Task: estimate the HSE06 hybrid DFT result for an O vacancy near the interface of orthorhombic Hf0.5Zr0.5O2(100) on amorphous SiO2 (0.3 Å into the orthorhombic Hf0.5Zr0.5O2 from interface 1, at a site bonded to 1 Hf + 1 Si + 1 Zr) (remark: one site in one model; this method missed its lab check).
Answer: effective electron correlation energy, U_eff, of the defect in charge state +1 -1.57 eV, effective electron correlation energy, U_eff, of the defect in charge state 0 1.95 eV and effective electron correlation energy, U_eff, of the defect in charge state -1 0.03 eV

Task: estimate the PBEsol on r²SCAN geometries result for vanadium replacing ruthenium at the fault corresponding to the peak of the [001](110) GSFE curve of cubic ruthenium aluminide (Pm-3m, #221) (remark: not checked against measurements; the guest's magnetic state differs between sites; the straight path's top, though a path that relaxes sideways is lower).
Answer: segregation energy at the site closest to the fault plane (negative = bound) -0.146 eV

Task: estimate the rev-vdW-DF2 result for cyclo[C(CH3)CH2CH2CH2CH] adsorbed on Si-terminated ZrSi2(021) (axes c < a < b).
Answer: vibrational zero-point energy change accompanying adsorption 0 eV, net Bader charge of the adsorbate -1.18 e, ΔΦ (after minus before adsorption) at one adsorbate per 0.92 nm² -0.87 eV and highest-frequency harmonic mode of the adsorbate 2997 cm⁻¹

Task: estimate the RPBE ΔSCF on r²SCAN+rVV10 geometries result for a surface Co atom (bonded to 9 Co, and to Pt of the adsorbate; 0.1 Å below the adsorbate-free surface's top heavy atom) beside reacted Pt(MeCp)Me3 (split into C7H10Pt (on Co) and 2 × CH3 (on Co)) on bare Co(0001) (coverage 1.19 per nm²) (remark: its lab check passed, but had no case like this; its calibration, in a metal, may not carry over; other products may be lower; about the mean of a spin-split line).
Answer: Co 2p3/2 BE (vs. E_F, one-point calibration to experiment) 778.30 eV

Task: estimate the r²SCAN+rVV10 result for HCl on the GaN(0001) surface with three Cl atoms per four top-layer Ga (coverage 0.95 per nm², intact) (remark: the slab has an unscreened polarization field).
Answer: slab deformation energy 0.00 eV, adsorbate deformation energy 0.00 eV, interaction energy between the deformed adsorbate and the deformed surface -0.20 eV, nonlocal dispersion contribution to the adsorption energy -0.09 eV, change in vibrational zero-point energy (ZPE) due to adsorption 0.03 eV and largest harmonic wavenumber of the adsorbed species 2874 cm⁻¹

Task: estimate the r2SCAN meta-GGA result for an O atom (bonded to 2 Ga and 2 Zn; 3.44 Å from the defect) at an O vacancy holding one H (charge -1; as H on metal; the missing O was bonded to 2 In and 1 Ga; nearest metals Ga at 1.5 Å, In at 1.8 Å, In at 2.3 Å, Zn at 3.1 Å and Zn at 3.2 Å) in amorphous InGaZnO4 (cooled at 3 K/ps) (remark: not checked against measurements; a learned potential made the glass; it may ionize in a larger cell; metals trap two of the electrons, and in HSE06 such forms are almost never as stable as charge +1; without the cell's charged background, about 0.2 eV higher per unit of positive charge; with the core hole its sign may differ).
Answer: O 1s XPS binding energy shift (initial-state approximation) referenced to the mean of all O sites in the defect-free film 0.51 eV and ΔE_B(O 1s, initial state) with respect to the same site in the defect-free cell -0.08 eV

Q: What does PBEsol + non-self-consistent spin-orbit coupling on rescaled r²SCAN geometries give for a freestanding 0.91 nm thick membrane with (110) surface orientation, made of tetragonal molybdenum disilicide (I4/mmm, #139) (4 atomic layers, 300 K, current along [1-10]) (remark: not checked against measurements)?
A: The ballistic conductance per unit width for a Fermi level shift of -0.2 eV is 5.70 G₀/nm, the ballistic conductance per unit width for a Fermi level shift of -0.1 eV is 5.54 G₀/nm, the ballistic conductance per unit width for a Fermi level shift of +0.1 eV is 5.68 G₀/nm and the ballistic conductance per unit width for a Fermi level shift of +0.2 eV is 6.80 G₀/nm.

Q: What does ωB97M-V/SMD//B3LYP-D4 give for the aqueous cleavage of the Al-O bond of Al(OH)2(H2O)-OAl(OH)2(H2O) (a cluster model of Al2O3) by acetic acid (3 further explicit waters, etchant at 1 mol/L, a path on which the metal first binds the new group) (remark: this method missed its lab check; the metal has fewer neighbors than in many solids, so may react far more easily than its film; the metal may hold too few waters; ωB97M-V's barriers on metals are below measured ones; forms with a further bridge, which can be much lower, were left out)?
A: The gas-phase electronic contribution to the activation free energy at 25 °C is 51.7 kJ mol⁻¹, the implicit solvation contribution to the free energy barrier at 25 °C is 8.5 kJ mol⁻¹, the ZPE part of the Gibbs barrier (25 °C) is -6.4 kJ mol⁻¹, the thermal enthalpy contribution to the Gibbs free energy of activation at 25 °C is -1.4 kJ mol⁻¹ and the activation entropy term −TΔS‡ at 25 °C is 2.2 kJ mol⁻¹.

Task: estimate the LAK on r²SCAN geometries result for an In atom (bonded to 6 O at 2.07 to 2.33 Å) in amorphous InGaZnO_x (In/Ga/Zn molar ratio 1/1/2) (defect-free, quenched sample 1) (remark: such values missed their lab check, which had only other elements; a learned potential made the glass).
Answer: ¹¹⁵In quadrupolar coupling constant C_Q 193 MHz

Q: What does rev-vdW-DF2 give for CHCHCO adsorbed on Cu(111)?
A: The net Bader charge of the adsorbate is -0.59 e, the ΔΦ (after minus before adsorption) at one adsorbate per 0.9 nm² is -0.08 eV and the highest-frequency harmonic mode of the adsorbate is 2996 cm⁻¹.

Task: estimate the ωB97M-V without VV10//ωB97X-D3(BJ) result for gaseous SiH(NHMe) (name: hydrido(methylamido)silicon) (remark: not checked against measurements).
Answer: α_iso (static, electronic) 8.40 Å3

Q: What does r²SCAN+rVV10 give for wurtzite AlN with Ca on 16.7% of the cation sites and Zr on 16.7% of the cation sites (stress-free, one quasi-random Al32Ca8Zr8N48 cell, lowest unconstrained path found for polarization reversal in 48 formula units) (remark: not checked against measurements)?
A: The transition-state energy for polarization switching, relative to the initial polar state is 32.7 meV per formula unit.

Q: What does r²SCAN+rVV10 give for the reaction Si-Si + HF → Si-F + H-Si of one molecule with one Si-Si bond in SiOₓ glass (x = 1.5, simulated as Si₄₄O₆₆) (at one 2.33 Å bond picked for a low transition state, with the attacked Si bonded to 2 O and 2 Si, and the leaving Si to 2 O and 2 Si at angles of 101°, 111° and 122° to the bond, with the molecule beside it, before it reacts) (remark: the glass is a bond-switching model)?
A: The q_Bader(attacked Si) is 1.73 e, the partial charge (Bader) on the leaving Si is 1.52 e, the atoms-in-molecules (AIM) net charge of the molecule's fluorine is -0.79 e and the atoms-in-molecules (AIM) net charge of the transferred hydrogen is 0.75 e.

Task: estimate the ωB97X-D3(BJ) result for gaseous Ru(CO)2(N2)⁻ (doublet, anion of: dicarbonyl(dinitrogen)ruthenium).
Answer: Hirshfeld spin population on the dinitrogen ligand 0.32

Q: What does r2SCAN meta-GGA give for Si3N4 (P63/m) (β-Si3N4-type structure, in tension along [2-1-13], other stresses relaxed)?
A: The strain energy at 1% tensile strain is 1.0 meV per atom, the strain energy at 2.5% tensile strain is 6.3 meV per atom, the strain energy at 5% tensile strain is 25.0 meV per atom, the strain energy at 7.5% tensile strain is 55.4 meV per atom, the strain energy at 10% tensile strain is 96.6 meV per atom and the strain energy at 12.5% tensile strain is 147.3 meV per atom.

Q: What does ωB97M-V/SMD//B3LYP-D4 with no outer waters give for [SnF(H₂O)₅]³⁺(aq) (octahedral, singlet)?
A: The highest occupied orbital eigenvalue ε_H is -14.015 eV, the orbital energy of the possibly diffuse LUMO is -0.958 eV, the implicit-solvent free energy of solvation is -2113.4 kJ mol⁻¹ and the dipole moment (origin at the center of mass) is 14.28 D.

Q: What does RPBE//rev-vdW-DF2 give for the reaction Hf(NH)I4* → Hf(NH)I3* + I* on Hf/N-terminated HfN(100) (remark: this method puts whole depositions too far uphill; the program warned about an electronic state)?
A: The ΔE_rxn (species adsorbed separately) is -0.89 eV.

Q: What does HSE06+rVV10 on r²SCAN+rVV10 geometries give for 1T-HfSe₂ monolayer, free-standing, with adjacent upper-face and lower-face Se vacancies at minimum separation and one Ta atom (remark: the same calculation in r2SCAN+rVV10 missed its lab check; the empty opening is metastable)?
A: The E_sheet + E_free atom − E_sheet+atom at the most stable site is 5.87 eV, the E_TS (through-sheet penetration, free atom = 0) is -4.41 eV, the energy at the most stable site relative to an adatom on the pristine sheet is -1.10 eV and the relative energy of the pass-through transition state (zero: adatom on pristine sheet) is 0.36 eV.

Task: estimate the r²SCAN+rVV10 result for rearranged bare monoclinic HfO₂(001) after adsorption of 2.8 HCl/nm² (1.05 nm² cell) (remark: from a provisional projection).
Answer: average Cl–Hf ICOHP of added Cl bonded to 2 Hf -3.22 eV and mean BO(Cl–Hf) by ICOBI, added Cl bonded to 2 Hf 0.47

Task: estimate the r²SCAN+rVV10//rev-vdW-DF2 result for MoO(OH)Cl₂(a) → MoO₂Cl₂(a) + H(a) on the Si-terminated (110) face of Mo₅Si₃ (remark: this method puts whole depositions too far uphill; a bond is so stretched that an adsorbate may be little more than its pieces).
Answer: ΔE_rxn (species adsorbed separately) 0.17 eV

Q: What does one-shot HSE06 on r²SCAN+rVV10 orbitals and geometries give for a free-standing (111) slab of polar orthorhombic (Pca21) Hf₀.₅Zr₀.₅O₂ with 5 cation layers (polar axis c, Hf and Zr in alternate planes, with 5 H2O taken up on each face per 45 Å² cell) (remark: not checked against measurements; includes the effect of the field from its faces' net charge)?
A: The surface excess energy per unit area relative to the parent crystal and gaseous H₂O at 0 K, averaged over both sides is -0.270 J m⁻² and the excess energy over the bulk monoclinic (P21/c) polymorph and free H₂O molecules at 0 K is -10.3 meV per cation.

Task: estimate the rev-vdW-DF2 result for Mo(NH₃)Br₄* dissociation to MoBr₄* + NH₃* on β-Mo₂N(001) (Mo/N termination) (remark: this method puts whole depositions too far uphill; the program warned about an electronic state).
Answer: ΔE_rxn (species adsorbed separately) -0.36 eV

Task: estimate the HSE06 hybrid DFT result for Pt on the Y site (Pt_Y) in cubic yttrium oxide (on the 24d site with 6 O neighbours at a mean 2.28 Å).
Answer: nearest-neighbour Pt–O distance, charge state 0 2.05 angstrom, Pt off-site displacement, q = 0 0.14 angstrom, nearest-neighbour Pt–O distance, charge state -1 2.00 angstrom, Pt off-site displacement, q = -1 0.85 angstrom, nearest-neighbour Pt–O distance, charge state -3 2.01 angstrom and Pt off-site displacement, q = -3 1.33 angstrom

Q: What does r2SCAN meta-GGA give for Cuᵢ migration in hexagonal zirconium diboride (P6/mmm, #191)?
A: The Bader charge on Cu at the saddle point is -0.36 e, the m_Cu at the TS is 0.0 μB, the V_rel (saddle point) is 17.5 Å3, the minimum Cu-B distance at the transition state is 2.01 angstrom and the minimum Cu-Zr distance at the transition state is 2.08 angstrom.